Calculated properties

r2SCAN+rVV10 predicts that FrLiCdTe$_2$ (No. 119) has an electron DOS mass m$_{de}$ of 0.18 m₀, an effective density of states at the conduction band edge at 300 K of 1.9e+18 per cm³, an energy separation to the next conduction band of 1.20 eV, a hole effective mass m$_h$* of 1.3 m₀, an effective hole mass for density of states calculations of 2.3 m₀ and a VB effective density of states at 300 K of 8.9e+19 per cm³.
r2SCAN+rVV10 gives C8H12Cl2N6O4 (C2/c) an electron DOS mass m$_{de}$ of 10 m₀, an effective density of states at the conduction band edge at 300 K of 8.1e+20 per cm³, an energy separation to the next conduction band of 0.00 eV, a hole effective mass m$_h$* of 5.6 m₀, an effective hole mass for density of states calculations of 8.7 m₀ and a VB effective density of states at 300 K of 6.5e+20 per cm³.
r2SCAN+U gives Li$_4$CrSnO$_6$ (No. 5) an electron DOS mass m$_{de}$ of 8.3 m₀, an effective density of states at the conduction band edge at 300 K of 6e+20 per cm³, a ΔE to next CB (same spin) of 2.36 eV, an energy of the opposite-spin conduction band minimum above the CBM of 1.51 eV, a hole effective mass m$_h$* of 3.3 m₀ and an effective hole mass for density of states calculations of 4.6 m₀.
DFT-r2SCAN gives Sr$_5$Al$_3$F$_{19}$ (No. 87) an electron DOS mass m$_{de}$ of 0.56 m₀, an effective density of states at the conduction band edge at 300 K of 1.1e+19 per cm³, an energy separation to the next conduction band of 1.03 eV, an effective hole mass for density of states calculations of 27 m₀, a VB effective density of states at 300 K of 3.6e+21 per cm³ and a splitting of the top two valence bands of 0.00 eV.
r2SCAN+U gives Cr$_2$TiO$_5$ (No. 63) an electron DOS mass m$_{de}$ of 2.1 m₀, an effective density of states at the conduction band edge at 300 K of 7.7e+19 per cm³, a ΔE to next CB (same spin) of 0.06 eV, an energy of the opposite-spin conduction band minimum above the CBM of 0.08 eV, a hole effective mass m$_h$* of 1.2 m₀ and an effective hole mass for density of states calculations of 1.1 m₀.
r2SCAN+U+rVV10 predicts that TlPbCrCl$_6$ (No. 149) has an electron DOS mass m$_{de}$ of 4.9 m₀, an effective density of states at the conduction band edge at 300 K of 2.7e+20 per cm³, a ΔE to next CB (same spin) of 0.02 eV, a hole effective mass m$_h$* of 2.7 m₀, an effective hole mass for density of states calculations of 2.7 m₀ and a VB effective density of states at 300 K of 1.1e+20 per cm³.
r2SCAN+rVV10 predicts that Cs$_3$PmAc$_2$Te$_6$ (No. 12) has an electron DOS mass m$_{de}$ of 1.2 m₀, an effective density of states at the conduction band edge at 300 K of 3.3e+19 per cm³, an energy separation to the next conduction band of 0.26 eV, a hole effective mass m$_h$* of 0.82 m₀, an effective hole mass for density of states calculations of 1.4 m₀ and a VB effective density of states at 300 K of 4.3e+19 per cm³.
DFT-r2SCAN predicts that KLaCdO$_3$ (No. 11) has an electron DOS mass m$_{de}$ of 0.50 m₀, an effective density of states at the conduction band edge at 300 K of 8.8e+18 per cm³, an energy separation to the next conduction band of 1.48 eV, a hole effective mass m$_h$* of 4.2 m₀, an effective hole mass for density of states calculations of 12 m₀ and a VB effective density of states at 300 K of 1e+21 per cm³.
r2SCAN+rVV10 predicts that C12H10N2O (Pc) has an electron DOS mass m$_{de}$ of 3.0 m₀, an effective density of states at the conduction band edge at 300 K of 1.3e+20 per cm³, an energy separation to the next conduction band of 0.00 eV, a hole effective mass m$_h$* of 2.4 m₀, an effective hole mass for density of states calculations of 2.8 m₀ and a VB effective density of states at 300 K of 1.2e+20 per cm³.
DFT-r2SCAN gives Mg$_2$Hg$_2$OF$_6$ (No. 227) an electron DOS mass m$_{de}$ of 0.41 m₀, an effective density of states at the conduction band edge at 300 K of 6.5e+18 per cm³, an energy separation to the next conduction band of 3.39 eV, a hole effective mass m$_h$* of 4.6 m₀, an effective hole mass for density of states calculations of 20 m₀ and a VB effective density of states at 300 K of 2.2e+21 per cm³.
r2SCAN+rVV10 gives gamma-CsPbI3 (Pnma) an electron DOS mass m$_{de}$ of 0.44 m₀, an effective density of states at the conduction band edge at 300 K of 7.4e+18 per cm³, an energy separation to the next conduction band of 0.00 eV, a hole effective mass m$_h$* of 0.31 m₀, an effective hole mass for density of states calculations of 0.30 m₀ and a VB effective density of states at 300 K of 4.1e+18 per cm³.
r2SCAN+U gives CsBa$_2$CoO$_4$ (No. 63) an electron DOS mass m$_{de}$ of 14 m₀, an effective density of states at the conduction band edge at 300 K of 1.3e+21 per cm³, a ΔE to next CB (same spin) of 0.00 eV, a hole effective mass m$_h$* of 5.1 m₀, an effective hole mass for density of states calculations of 7.9 m₀ and a VB effective density of states at 300 K of 5.6e+20 per cm³.
DFT-r2SCAN predicts that Rh2O3(II)-type Al$_2$O$_3$ has an electron DOS mass m$_{de}$ of 0.38 m₀, an effective density of states at the conduction band edge at 300 K of 5.9e+18 per cm³, an energy separation to the next conduction band of 2.68 eV, a hole effective mass m$_h$* of 2.9 m₀, an effective hole mass for density of states calculations of 3.2 m₀ and a VB effective density of states at 300 K of 1.5e+20 per cm³.
r2SCAN+rVV10 predicts that C24H16Cl2CuN2O4 (P-1) has an electron DOS mass m$_{de}$ of 2.3 m₀, an effective density of states at the conduction band edge at 300 K of 8.6e+19 per cm³, a ΔE to next CB (same spin) of 0.03 eV, an energy of the opposite-spin conduction band minimum above the CBM of 0.03 eV, a hole effective mass m$_h$* of 48 m₀ and an effective hole mass for density of states calculations of 11 m₀.
r2SCAN+rVV10 predicts that Rb$_2$EuBr$_4$ (No. 55) has an electron DOS mass m$_{de}$ of 0.26 m₀, an effective density of states at the conduction band edge at 300 K of 3.4e+18 per cm³, a ΔE to next CB (same spin) of 0.42 eV, an energy of the opposite-spin conduction band minimum above the CBM of 0.18 eV, an effective hole mass for density of states calculations of 38 m₀ and a VB effective density of states at 300 K of 5.9e+21 per cm³.
r2SCAN+rVV10 gives Tl$_3$YNp$_2$Te$_6$ (No. 12) an electron DOS mass m$_{de}$ of 1.8 m₀, an effective density of states at the conduction band edge at 300 K of 6e+19 per cm³, a ΔE to next CB (same spin) of 0.03 eV, an energy of the opposite-spin conduction band minimum above the CBM of 0.35 eV, a hole effective mass m$_h$* of 0.37 m₀ and an effective hole mass for density of states calculations of 0.25 m₀.